DFT results

DFT (r2SCAN) predicts that Sn<sub>3</sub>Si [F-43m, no. 216] has a mean linear thermal expansion at 300 K in the full quasi-harmonic approximation by r2SCAN of 6.1 10⁻⁶/K, a share of the positive part of the expansion at 300 K that modes with a negative Grüneisen parameter cancel, by r2SCAN of 17 % and a thermal pressure coefficient with every mode excited by r2SCAN of 0.94 MPa/K.
HSE06 with spin-orbit coupling gives AgBiO3 [R-3] a band gap by HSE06 with spin-orbit coupling of 0.00 eV and a topological band gap by HSE06 of 0.00 eV.